| Compound | Case | Method | Remark | Result |
|---|---|---|---|---|
| a free-standing (-101) film of 8 cation layers cut from monoclinic (P21/c) Hf0.5Zr0.5O2 | Hf and Zr in alternate planes, at -3% biaxial strain, bare | HSE06 on r2SCAN+rVV10 geometries | not checked against measurements | surface energy per unit area (mean of both faces, relative to the equally strained crystal) 1.33 J m⁻²; energy relative to the unstrained bulk monoclinic (P21/c) phase 399.5 meV per cation; energy of the equally strained parent crystal relative to the unstrained bulk monoclinic (P21/c) phase 58.5 meV per cation; magnitude of the vacuum-level step across the film 0.00 eV |
| unsupported 8-cation-layer ZrO2 (110) slab cleaved from the monoclinic P21/c phase | NH substituted for O on both faces, 1 per face per 39 Å² cell | LDA on r2SCAN+rVV10 geometries | not checked against measurements | surface energy per unit area (mean of both faces, relative to the crystal and free NH3 and H2O at 0 K) 2.02 J m⁻²; relative energy (references: monoclinic P21/c bulk, free NH3 and free H2O, 0 K) 607.2 meV per cation; reaction energy relative to the bare film per O replaced by NH, with NH3 consumed and H2O released (negative if favorable) 1.097 eV |
| isolated slab with 4 metal-atom layers built from bulk ferroelectric Pca21 HfO2 in the (100) orientation | polar axis along c, 2 H2O adsorbed on each surface per 25 Å² cell | LDA on r2SCAN+rVV10 geometries | the same calculation in r2SCAN+rVV10 missed its lab check | surface energy per unit area (mean of both faces, relative to the crystal and free H2O at 0 K) -0.42 J m⁻²; ΔE per adsorbed H2O with respect to the clean film (negative when adsorption is favored) -1.818 eV |